Compound, Symmetry, System, Method, Phonon contribution to the resistivity at 77 K from Ziman's formula with the r2SCAN functional and any spin-orbit coupling (SOC) correction [micro-ohm cm]
ScHf₃N₄, "Cmmm, No. 65", spin-orbit: if heavy, "the Boltzmann equation for a metal (r2SCAN, scaled by Ziman's formula, with PBEsol's spin-orbit correction)", 1.69
Sr₂PtGa, "R3m, No. 160", -, "the Boltzmann equation for a metal (r2SCAN, scaled by Ziman's formula, with PBEsol's spin-orbit correction)", 5.77
Ag₂CuAsTe₄, "I4̄2m, No. 121", -, "the Boltzmann equation for a metal (r2SCAN, scaled by Ziman's formula, with PBEsol's spin-orbit correction)", 37.24
CaPtIn, "Pnma, No. 62", -, "the Boltzmann equation for a metal (r2SCAN, scaled by Ziman's formula, with PBEsol's spin-orbit correction)", 4.42
Y2Pt, Pnma, -, "the Boltzmann equation for a metal (r2SCAN, scaled by Ziman's formula, with PBEsol's spin-orbit correction)", 24.34
CaHf3N4, R-3m, spin-orbit: if heavy, "the Boltzmann equation for a metal (r2SCAN, scaled by Ziman's formula, with PBEsol's spin-orbit correction)", 4.43
Zr₄AuIn₃, "P4/mmm, No. 123", spin-orbit: if heavy, "the Boltzmann equation for a metal (r2SCAN, scaled by Ziman's formula, with PBEsol's spin-orbit correction)", 6.57
MnP-type platinum monogermanide, -, spin-orbit: if heavy, "the Boltzmann equation for a metal (r2SCAN, scaled by Ziman's formula, with PBEsol's spin-orbit correction)", 5.61